DFT results

compound & symmetry & system & theory & remark & result \\
\hline
cubic iron & Fm-3m & pressurized to 5 GPa & WC & doubtful & electronic DOS in a window of about ±0.2 eV centered on the Fermi energy 1.585 states/eV per atom; average Fermi velocity 3.811 10⁵ m/s \\
fcc Ca & Fm-3m & - & OFR2 & - & electronic DOS in a window of about ±0.2 eV centered on the Fermi energy 1.208 states/eV per atom; average Fermi velocity 4.182 10⁵ m/s; isotropically averaged Drude plasma energy 4.519 eV; direction-averaged ρλ 12.49 10⁻¹⁶ Ω m² \\
tetragonal LaPd$_4$Zn$_2$ intermetallic & I4/mmm & - & r²SCAN & - & electronic DOS in a window of about ±0.2 eV centered on the Fermi energy 0.363 states/eV per atom \\
Nb2C & Pnnm & - & MS1 & - & electronic DOS in a window of about ±0.2 eV centered on the Fermi energy 0.412 states/eV per atom; ΔE relative to P-3m1 -11.47 meV/atom \\
ReSSe & P-3m1 & - & LDA (VWN) & - & electronic DOS in a window of about ±0.2 eV centered on the Fermi energy 0.631 states/eV per atom \\
tetragonal cadmium tin telluride (CdSn$_3$Te$_4$) & P4/mmm & - & r²SCAN & - & electronic DOS in a window of about ±0.2 eV centered on the Fermi energy 0.152 states/eV per atom \\
Ag2ZrP2 & P-3m1 & - & OFR2 & - & electronic DOS in a window of about ±0.2 eV centered on the Fermi energy 0.103 states/eV per atom \\
trigonal titanium zinc boride (TiZnB) & P-3m1 & - & DFT-LDA & - & electronic DOS in a window of about ±0.2 eV centered on the Fermi energy 0.343 states/eV per atom \\
InCu2Bi & Pmmn & - & WC & - & electronic DOS in a window of about ±0.2 eV centered on the Fermi energy 0.373 states/eV per atom \\
CrB-type zirconium monosilicide & - & - & WC & - & electronic DOS in a window of about ±0.2 eV centered on the Fermi energy 0.291 states/eV per atom \\
MgCuSi & P4/nmm & - & HSE & - & electronic DOS in a window of about ±0.2 eV centered on the Fermi energy 0.232 states/eV per atom \\
tetragonal CoZn$_3$ intermetallic & I4/mmm & - & r²SCAN & doubtful: a missing or small moment may come from starting with too little spin, or none & electronic DOS in a window of about ±0.2 eV centered on the Fermi energy 0.535 states/eV per atom; average Fermi velocity 3.706 10⁵ m/s \\
hexagonal barium rhodium boride (BaRh$_3$B$_2$) & P6/mmm & biaxially strained by +1% in the (0001) plane & PBEsol+SOC & - & electronic DOS in a window of about ±0.2 eV centered on the Fermi energy 0.298 states/eV per atom \\
AlB2-type scandium diboride & - & under uniaxial strain of -1.5% in the [0001] direction & DFT-LDA & - & electronic DOS in a window of about ±0.2 eV centered on the Fermi energy 0.302 states/eV per atom; average Fermi velocity 6.026 10⁵ m/s; total energy per atom referenced to zero strain 2.636 meV/atom; axial stress under uniaxial loading (tensile positive) -5.854 GPa \\
Ni3Zn & P4/mmm & - & SCAN+rVV10 & - & electronic DOS in a window of about ±0.2 eV centered on the Fermi energy 0.848 states/eV per atom; average Fermi velocity 3.237 10⁵ m/s; electron spin polarization in an energy window around E$_F$ -61.43 %; maximum site-projected spin moment 0.832 μ_B \\
trigonal WNbGeC$_3$ & P3m1 & - & HISS+SOC & - & electronic DOS in a window of about ±0.2 eV centered on the Fermi energy 0.260 states/eV per atom \\